Simulation summary

| compound | method | remark | thermochemical reaction threshold ΔE(0 K) [eV] |
|---|---|---|---|
| gas-phase dissociative ionization e⁻ + Nb(NtBu)H → Nb(NtBu) + H⁺ + 2 e⁻ | r2SCAN-D4//ωB97X-D3(BJ) | not checked against measurements | 16.37 |